Computed values

| Formula | Space group | Case | Method | Remark | Result |
|---|---|---|---|---|---|
| amorphous Si3N4 with 4.3×10¹⁴ cm⁻² NH2 and 4.3×10¹⁴ cm⁻² NH | - | tricarbonyl(trimethylenemethane)ruthenium adsorbed on a full inhibitor layer of benzotriazole (bound by benzotriazole + NH2* → C6H4N3* + NH3; 3.4 per nm²), 1.16 nm² cell | transition-state theory on ωB97M-V//r2SCAN+rVV10 | not checked against measurements; one patch of a glass that a learned potential made; the slab has a lower form; with estimated vibrations | Arrhenius activation energy of molecular desorption (250 °C) 0.57 eV; log10 of the rate constant of molecular desorption in s⁻¹ (150 °C) 10.7; log10 of the rate constant of molecular desorption in s⁻¹ (250 °C) 12.1; log10 of the rate constant of molecular desorption in s⁻¹ (350 °C) 12.9 |
| Rh (fcc) Σ=3 asymmetric tilt boundary, GB planes (331)/(5 5 11), rotation axis [1-10] | - | - | r2SCAN | not checked against measurements | work of separation to the crystal's plain, relaxed faces 4.54 J/m²; work of cleaving the perfect crystal on the boundary's planes 5.22 J/m² |
| W | No. 229 | Mn on W's site at the top of the slip by 1/2[1-11] on (110) | RPBE on r2SCAN geometries | not checked against measurements | segregation energy (on the site nearest the fault plane, negative if bound) -0.410 eV |
| glassy Ga2O3 | - | Ga atom (neighbours O at 1.84, 1.90 and 1.94 Å; H at 1.69 Å; nearest metal Ga at 2.82 Å; 1.66 Å from the defect) at an O vacancy holding one H (charge 0; as H on metal; the missing O was bonded to 3 Ga; nearest metals Ga at 1.7 Å, Ga at 2.0 Å, Ga at 2.2 Å, Ga at 3.0 Å and Ga at 3.4 Å) | LAK on r2SCAN geometries | a learned potential made the glass; this form is never the stable one in HSE06 | net s spin on the atom (in its PAW sphere) 0.041 electrons; net p spin on the atom (in its PAW sphere) 0.041 electrons; net d spin on the atom (in its PAW sphere) 0.012 electrons |
| gas-phase reaction Mo(MeCp)(CO)(NO) + HOSiH2OSiH2OH → MoH(OSiH2OSiH2OH)(MeCp)(CO)(NO) | - | second reactant: a molecular model of a pair of neighbouring silanols; surface modeled: silica | PBE0-D3(BJ)//ωB97X-D3(BJ) | not checked against measurements; a proton relay through the neighboring OH wasn't searched, and can be far lower | activation enthalpy at 298 K (from separated reactants, singlet path) -52.3 kJ/mol |
| the gas-phase dissociative electron attachment e⁻ + SiCpH3 → SiCpH2 + H⁻ | - | - | r2SCAN-D4//ωB97X-D3(BJ) | not checked against measurements | thermochemical threshold energy at 0 K 3.00 eV |
| wurtzite AlN with Sc on 25% of the cation sites | - | stress-free, one quasi-random Al36Sc12N48 cell, single domain | PBEsol | - | piezoelectric constant e33 2.36 C/m²; piezoelectric constant e31 -0.75 C/m²; piezoelectric constant e15 -0.28 C/m²; piezoelectric constant e31,f of a clamped film -2.10 C/m² |
| porous organosilicate glass (SiCOH) with two methyl groups to three Si (modelled as Si27C18O45H54) | - | one CH4 molecule, at one cell's lowest site, centred 2.9 Å from the nearest atom of the undisturbed glass, closest contacts H to H 2.53 Å and H to H 2.57 Å | r2SCAN on r2SCAN+rVV10 geometries | not checked against measurements; the glass is a bond-switching model | solution energy (from the free gas, negative if bound) -0.10 eV |
| gas-phase reaction HfI4 + H2O → HfI3(OH) + HI | - | - | transition-state theory on ωB97M(2)//PBE0-D3(BJ) | not checked against measurements; the barrier from the reactants' complex may be much higher | log10 of the rate per molecule in s⁻¹ under 100 Pa of the co-reactant (200 °C) 0.3; log10 of the rate per molecule in s⁻¹ under 100 Pa of the co-reactant (300 °C) 0.8; log10 of the rate per molecule in s⁻¹ under 100 Pa of the co-reactant (400 °C) 1.3 |
| low-density a-InGaZnO4 (ρ = 5.24 g/cm³) | - | O atom (bonded to 1 In, 1 Ga and 1 Zn; 3.12 Å from the defect) at an O vacancy holding one H (charge +1; as H on metal; the missing O was bonded to 2 Ga and 1 Zn; nearest metals Ga at 1.8 Å, Ga at 1.9 Å, Zn at 2.6 Å, Zn at 3.0 Å and Zn at 3.2 Å) | LAK on r2SCAN geometries | such values missed their lab check; a learned potential made the glass | quadrupole coupling C_Q of ¹⁷O 4.92 MHz |
| gas-phase reaction Si(CH3)3(N(CH3)2) → Si(CH2)(CH3)(N(CH3)2) + CH4 | - | - | r2SCAN+rVV10//PBE0-D3(BJ) | the same calculation in ωB97M-V missed its lab check on main-group barriers | activation enthalpy at 298 K (one step) 327.1 kJ/mol |
| a free-standing (100) film of 6 cation layers cut from monoclinic (P21/c) HfO2 | - | bare | r2SCAN+rVV10 | the same calculation in HSE06 missed its lab check; the k-mesh can miss a band edge | ionisation energy (from the bulk band edge, mean of both faces) 7.94 eV |
| (101) surface of α-cristobalite SiO2 with Si-CH3 groups at a coverage of 4.9 nm⁻² | - | C atom (in C2H6N; bonded to 3 H and N; 0.2 Å above the adsorbate-free surface's top heavy atom; one of 2 alike) of reacted Sn(NMe2)4 (split into C7H21N3Sn (with CH3 from the slab, with no bond to the surface) and C2H6N (on Si)), coverage 0.61 per nm² | r2SCAN on r2SCAN+rVV10 geometries | other products may be lower | Bader charge of C (ground state) 0.41 e; Bader charge of C (with the core hole, counting its charge) -0.76 e; adsorbate's gain of Bader electrons with the core hole (which overstates the charge transfer) 0.10; range of the initial-state C 1s shifts over the like atoms (highest less lowest) 0.16 eV |
| titanium adatom on a free-standing trigonal-prismatic (2H) MoTe2 monolayer | - | - | r2SCAN+rVV10 | - | most stable charge with Fermi level in mid gap 1 e |
| glassy In2O3 | - | O atom (bonded to 4 In at 2.09 to 2.34 Å), defect-free, quenched sample 1 | LAK on r2SCAN geometries | such values missed their lab check; a learned potential made the glass | quadrupole coupling C_Q of ¹⁷O 1.62 MHz |
| an O vacancy near the interface of amorphous Hf0.5Zr0.5O2 on amorphous SiO2 | - | 5.6 Å into the amorphous Hf0.5Zr0.5O2 from interface 1, at a site bonded to 3 Zr | HSE06 | one site in one model | net spin moment (charge state -2) 0.00 μB; shortest distance across the vacancy, Zr-Zr (charge state -2) 2.86 Å |